DFT results

[DFT (LDA)] ordered Cs0.5Rb0.5CdSb in No. 99: near-Fermi-level density of states (DOS, window half-width ≈ 0.4 eV) = 0.132 states/eV per atom
[DFT-HSE06] TiNbGaAl in No. 47, substitutional Zr on the Ti site, 1 in every 8 substituted: near-Fermi-level density of states (DOS, window half-width ≈ 0.4 eV) = 0.413 states/eV per atom
[DFT-PBEsol] Rh3PtGa2 in P2/m, neutral Pt vacancy, 24-atom cell: near-Fermi-level density of states (DOS, window half-width ≈ 0.4 eV) = 0.754 states/eV per atom
[DFT-r2SCAN] ordered Mg0.625Zn0.375 in No. 12, substitutional Sn on the Zn site (next to 8 Mg and 4 Zn), 1 in every 12 substituted: near-Fermi-level density of states (DOS, window half-width ≈ 0.4 eV) = 0.319 states/eV per atom
[DFT-PBEsol] PtAu2Zn in No. 99, substitutional Hg on the Zn site, 1 in every 8 substituted: near-Fermi-level density of states (DOS, window half-width ≈ 0.4 eV) = 0.309 states/eV per atom
[DFT-PBEsol] Rh2NiAl in No. 123, neutral Ni-on-Al antisite, 32-site supercell: near-Fermi-level density of states (DOS, window half-width ≈ 0.4 eV) = 1.163 states/eV per atom, spin polarization P close to the Fermi level = -5.08 %, total spin magnetic moment of the cell = 1.146 μB, maximum site-projected spin moment = 0.569 μB
[vdW-DF2] CuSn2S4 in No. 227, neutral vacant S site, 28-site supercell: near-Fermi-level density of states (DOS, window half-width ≈ 0.4 eV) = 0.225 states/eV per atom
[DFT-PBEsol] Fe2ZnAl in I-4m2, Ag substituting for Zn, 1 in 9: near-Fermi-level density of states (DOS, window half-width ≈ 0.4 eV) = 0.701 states/eV per atom, spin polarization P close to the Fermi level = -35.39 %, total spin magnetic moment of the cell = 37.55 μB, maximum site-projected spin moment = 2.234 μB
[DFT-HSE06] YPd4P2 in No. 12: near-Fermi-level density of states (DOS, window half-width ≈ 0.4 eV) = 0.289 states/eV per atom
[DFT-r2SCAN] Ta2Nb2CN3 in No. 164: near-Fermi-level density of states (DOS, window half-width ≈ 0.4 eV) = 0.359 states/eV per atom
[DFT-HSE06] Sc4Ag2CuAl in R-3m: near-Fermi-level density of states (DOS, window half-width ≈ 0.4 eV) = 0.570 states/eV per atom
[BEEF-vdW] CaMgNi2In4 in No. 38, substitutional Ba on the Ca site, 1 in every 4 substituted: near-Fermi-level density of states (DOS, window half-width ≈ 0.4 eV) = 0.428 states/eV per atom
[r2SCAN+rVV10] Sc2Ir3Rh3B4 in P2/m, Fe substituting for Ir (site 1 of 2), 1 in 6: near-Fermi-level density of states (DOS, window half-width ≈ 0.4 eV) = 0.358 states/eV per atom
[AM05] FePd3 in P63/mmc, Co substituting for Fe, 1 in 6: near-Fermi-level density of states (DOS, window half-width ≈ 0.4 eV) = 0.986 states/eV per atom, spin polarization P close to the Fermi level = -47.89 %, total spin magnetic moment of the cell = 23.81 μB, maximum site-projected spin moment = 3.213 μB
[DFT-PBEsol] ZrNiCuAl in No. 187: near-Fermi-level density of states (DOS, window half-width ≈ 0.4 eV) = 0.575 states/eV per atom
[DFT-r2SCAN] Zr4PtSi in No. 124: near-Fermi-level density of states (DOS, window half-width ≈ 0.4 eV) = 0.934 states/eV per atom
[DFT-HSE06] ordered Ag8Si0.5Ge0.5 in No. 12 (remark: doubtful): near-Fermi-level density of states (DOS, window half-width ≈ 0.4 eV) = 0.221 states/eV per atom
[DFT-PBEsol] Ti8SiGeC4S2 in Imm2: near-Fermi-level density of states (DOS, window half-width ≈ 0.4 eV) = 0.348 states/eV per atom, mixing enthalpy with respect to P-6m2 Ti4SiC2S and P-6m2 Ti4GeC2S = 0.834 meV atom⁻¹
[MS1] Ta3W3S6SbTe5 in No. 8, pair in the far arrangement: near-Fermi-level density of states (DOS, window half-width ≈ 0.4 eV) = 0.498 states/eV per atom
[DFT-r2SCAN] MoNi2Si2 in No. 127, neutral Ni-on-Mo antisite, 30-site supercell: near-Fermi-level density of states (DOS, window half-width ≈ 0.4 eV) = 0.273 states/eV per atom
[DFT-PBEsol] Au4In10Bi in P-1, neutral Bi-on-Au antisite (site 2 of 2), 30-atom cell: near-Fermi-level density of states (DOS, window half-width ≈ 0.4 eV) = 0.381 states/eV per atom
[r2SCAN+rVV10+SOC] Y2PdGa7 in No. 115, substitutional Al on the Ga site (site 2 of 5), 1 in every 28 substituted: near-Fermi-level density of states (DOS, window half-width ≈ 0.4 eV) = 0.283 states/eV per atom
[DFT-r2SCAN] TaMn3 in No. 156, neutral Ta-on-Mn antisite (site 3 of 5), 36-site supercell (remark: not the ground state; doubtful: the cells may be in different spin or electronic states, so their differences needn't come from the stated change): near-Fermi-level density of states (DOS, window half-width ≈ 0.4 eV) = 0.829 states/eV per atom, spin polarization P close to the Fermi level = 10.15 %, total spin magnetic moment of the cell = 37.23 μB
[vdW-DF-cx] TiSbP3 in No. 6: near-Fermi-level density of states (DOS, window half-width ≈ 0.4 eV) = 0.486 states/eV per atom